Within r²SCAN, Co₂TiZn (#225) is found to have a mean atoms-in-molecules (AIM) charge on Ti of 1.35 e, a mean atoms-in-molecules (AIM) charge on Co of -0.64 e and a mean atoms-in-molecules (AIM) charge on Zn of -0.07 e.

Ag₂Br₆LiPd (#1) was studied in r2SCAN+rVV10, where its electron effective mass along a direction 2° from [101̄] equals 1.3 mₑ, its electron effective mass along a direction 6° from [11̄1] equals 1.8 mₑ and its electron effective mass m_e* (16° off the b-axis) equals 4.1 mₑ.

CuGdRbTe₃ (#63) was studied in r2SCAN+rVV10, where its unsigned on-site spin magnetic moment (Gd, w/ SOC) equals 7.00 Bohr magnetons and its net spin magnetic moment including spin–orbit interaction equals 6.83 μB per formula unit.

Na₂O₆OsSc (#12) was studied in r²SCAN, where its shortest Os–O distance equals 1.87 angstrom, its shortest Sc–O distance equals 2.07 angstrom and its shortest Na–O distance equals 2.37 angstrom.

Nb4SiC3 (P63/mmc) was studied in r²SCAN, where its shortest Nb–C distance equals 2.19 angstrom and its shortest Nb–Si distance equals 2.67 angstrom.

Within r2SCAN+rVV10, B₂S₅Sr₂ (#1) is found to have a bulk-to-shear modulus ratio of 2.12, a longitudinal sound velocity of 4.05 km/s, a shear wave velocity of 2.18 km/s, an average elastic wave velocity v_m of 2.43 km/s, a characteristic Debye temperature Θ of 248 K and a κ_min of 0.55 W m-1 K-1.

Within r²SCAN, Cd₂HgNpO₆ (#146) is found to have a shortest Np–O distance of 2.08 angstrom, a shortest Cd–O distance of 2.22 angstrom and a shortest Hg–O distance of 2.28 angstrom.

Cl₈MnNaSn₂ (#10) was studied in r2SCAN+U+rVV10, where its normalized first moment of the occupied Cl 3p projected density of states about E_F equals -3.14 eV.